Compound & Space group & System & Method & Energy of formation [eV] \\
\hline
rhombohedral ThHfZr$_2$C$_4$ & R3m & neutral carbon vacancy, C-rich regime & DFT (r2SCAN) & 0.20 \\
tetragonal TaMnPt$_2$ & I4/mmm & neutral manganese vacancy, Mn-rich regime & DFT (r2SCAN) & 1.52 \\
Sc2Zr5O13 & R3 & neutral O vacancy, O-rich & DFT (r2SCAN) & 5.45 \\
monoclinic Cu$_3$Ta$_{22}$S$_{36}$ & Cm & neutral copper vacancy, Cu-rich regime & DFT (r2SCAN) & -0.26 \\
orthorhombic Ba$_5$Nb$_5$O$_{17}$ & Immm & neutral oxygen vacancy, O-rich regime & DFT (PBEsol) & 4.48 \\
hexagonal CaCuP & P6$_3$/mmc & neutral copper vacancy, Cu-rich regime & DFT (r2SCAN) & 0.35 \\
Hg2Cd2ZnTe5 & I-4m2 & neutral Hg vacancy, Hg-rich & r2SCAN+rVV10 & 1.25 \\
monoclinic Ti$_6$O$_7$ & C2/m & neutral oxygen vacancy, O-rich regime & DFT (r2SCAN) & 5.81 \\